First-principles data

Crystal	Symmetry	System	Method	Remark	E<sub>b</sub> (isolated defects minus complex) for Zn<sub>Ga</sub><sup>0</sup> + V<sub>Ga</sub><sup>1+</sup> -> (Zn<sub>Ga</sub>–V<sub>Ga</sub>)<sup>1+</sup> [eV]
wurtzite GaN	P63mc	Zn on Ga's site next to a vacancy of Ga	HSE06	Zn_Ga–v_Ga(+1) can rearrange into a lower defect; the host may rearrange around Zn_Ga–v_Ga(+1); Zn_Ga–v_Ga can rearrange into a lower defect	1.60